one In atom on free-standing monolayer 1H-MoS2 with one S vacancy in the upper face / RPBE on r2SCAN+rVV10 geometries (remark: not checked against measurements) / through-layer migration barrier for an atom landing on the upper face, relative to its landing site 6.88 eV / ΔE‡ for upward passage through the sheet, relative to the landing site on the lower face 6.52 eV
one manganese atom on an unsupported 1T-phase ZrS$_{2}$ monolayer with one sulfur vacancy on the upper side / RPBE on r2SCAN+rVV10 geometries (remark: not checked against measurements) / through-layer migration barrier for an atom landing on the upper face, relative to its landing site 1.56 eV / ΔE‡ for upward passage through the sheet, relative to the landing site on the lower face 2.18 eV